DFT results

LuHBrI (space group P-3m1), 25% unlike-species pairs, P-3m1 ordering
functional: revPBE0
remark: doubtful: it includes the strain energy of another functional's geometry
relative energy vs. the P-3m1 ordering with 10% heteroatomic pairs: -0.005 meV per atom

AuAg2 (space group Immm)
functional: MS-PBEl
average DOS within approximately ±0.2 eV of the Fermi level: 0.258 states/eV per atom
mean Fermi velocity ⟨vF⟩: 11.90 10⁵ m/s

LaYSiN2O2 (space group P3m1)
functional: DFT-PBEsol
effective mass of electrons: 0.40 mₑ

As3Se2S2 (space group C2/m)
functional: DFT-PBEsol
theoretical bandgap: 0.00 eV

NaScSn2O6 (space group P4/mmm)
functional: DFT-PBEsol
heat of formation: -1.89 eV/atom

C6H9TlF3NO (space group P21/c)
functional: rVV10
lowest optical phonon frequency at Γ (imaginary shown as negative): 17.57 1/cm

Ta4VW (space group P4mm)
functional: GAM
average DOS within approximately ±0.4 eV of the Fermi level: 1.244 states/eV per atom

MgZn4STe4 (space group I-4m2), +4.5% uniaxial strain along [110], other dimensions held
functional: SevenNet-0 (machine-learned potential)
strain energy Es: 10.13 meV per atom
axial stress under uniaxial loading (tensile positive): 2.503 GPa

KLaAs (space group Imm2)
functional: PET-OMat-S (machine-learned potential)
remark: without LO-TO splitting
highest phonon wavenumber at q = 0 (without LO–TO splitting): 174 1/cm

wurtzite-stannite Cu2ZnSnS4, at 8 GPa
functional: DFT-PBEsol
photon energy at which the absorption coefficient reaches 10 μm⁻¹: 1.938 eV
589 nm reflectivity: 29.00 %
refractive index at 589 nm: 3.227
extinction coefficient k at 589 nm: 0.559
refractive index at 193 nm: 2.367
extinction coefficient k at 193 nm: 1.931
lab value: Cu2ZnSnS4 (I-4) at ambient pressure: refractive index 2.817 (at 590.4 nm, 300 K, spectroscopic ellipsometry)

VMoCu14 (space group Imm2), on the lattice of VMoNi14
functional: DFT-r2SCAN
total magnetic moment per atom: 0.14 μB per atom

Cu5O8 (space group F-43m)
functional: DFT-PBEsol
average volume per atom: 10.4 A^3/atom

SrAsP2 (space group P-1)
functional: evGW0@PBEsol
theoretical bandgap: 1.06 eV

MoIrCo6 (space group P4/mmm)
functional: DFT (LDA)
average DOS within approximately ±0.2 eV of the Fermi level: 1.589 states/eV per atom
spin polarization ratio near the Fermi energy: 13.73 %
max. atomic spin moment ms: 0.729 Bohr magnetons

Co2Ga3 (space group P-3m1), -1% uniaxial strain along [0001]
functional: DFT-r2SCAN
average DOS within approximately ±0.2 eV of the Fermi level: 0.801 states/eV per atom
strain energy Es: 1.449 meV per atom
axial stress under uniaxial loading (tensile positive): -3.215 GPa

In4B3P7 (space group Imm2), at 6 GPa
functional: DFT-PBEsol
average volume per atom: 17.3 A^3/atom

LaCeCu2Sn2 (space group P-6m2)
functional: DFT-r2SCAN
theoretical bandgap: 0.00 eV

Ge2Ga2Te5 (space group P-3m1)
functional: DFT-HSE06
theoretical bandgap: 0.00 eV

Rb4K8SbAsBi2 (space group Imm2), at 4 GPa
functional: DFT-HSE06
theoretical bandgap: 1.01 eV

Be3Hg3SeTe5 (space group P3m1)
functional: DFT-r2SCAN
average volume per atom: 27.8 A^3/atom

ZrS5 (space group Cmcm)
functional: r2SCAN+D3(BJ)
average volume per atom: 22.2 A^3/atom

NbGe (space group Immm)
functional: DFT-r2SCAN
average DOS within approximately ±0.2 eV of the Fermi level: 0.265 states/eV per atom
mean Fermi velocity ⟨vF⟩: 3.512 10⁵ m/s
G_VRH: 76.13 GPa
isotropic Young's modulus in the Voigt–Reuss–Hill (VRH) scheme: 196.4 GPa
νH: 0.290
polycrystalline longitudinal elastic wave velocity vl: 5.748 km s⁻¹

Y8S3 (space group R-3m)
functional: N12
average DOS within approximately ±0.4 eV of the Fermi level: 1.056 states/eV per atom

NiAu5 (space group C2/m)
functional: PET-OMat-S (machine-learned potential)
heat of formation: 0.03 eV/atom

RbAgSiF6 (space group P312)
functional: DFT-r2SCAN
remark: without LO-TO splitting
highest phonon wavenumber at q = 0 (without LO–TO splitting): 714 1/cm

GeSeTe (space group Immm), at 3 GPa
functional: HSE06+D3(BJ)
average volume per atom: 26.5 A^3/atom

ordered Ti1.5Hf1.5V (space group Immm), at 4 GPa
functional: DFT-r2SCAN
distance from Ti to its farthest first-shell neighbor: 3.509 angstrom
ΔV/V0: -3.169 %

C6H2Br2N2O (space group P212121)
functional: HSE06+D3(BJ)
theoretical bandgap: 2.77 eV

Co4Pd3Ni2 (space group C2/m)
functional: DFT (LDA)
average DOS within approximately ±0.2 eV of the Fermi level: 1.041 states/eV per atom
spin polarization ratio near the Fermi energy: -68.95 %
max. atomic spin moment ms: 1.751 Bohr magnetons

Li2ZnSiS4 (space group I-4)
functional: DFT-r2SCAN
average volume per atom: 19.4 A^3/atom

MnCuSi (space group Cm)
functional: SevenNet-l3i5 (machine-learned potential)
average volume per atom: 11.8 A^3/atom

AsCl5 (space group P21/c)
functional: GW (G0W0@PBE)
theoretical minimum direct band gap: 3.393 eV